Calculations on SrBaSiO₄ in P2₁2₁2₁ with r²SCAN yield a static dielectric constant κ of 13.1.

Calculations on BiSb₃Se₆ in P2₁/m with r²SCAN and r²SCAN+rVV10 yield a static dielectric constant κ of 78.9.

With r²SCAN, we obtain for half-Heusler YAuSn in F-43m a static dielectric constant κ of 20.4.

With r²SCAN and r²SCAN+rVV10, we obtain for LiC₃O₃N₃H₃Cl in R3m a static dielectric constant κ of 4.3.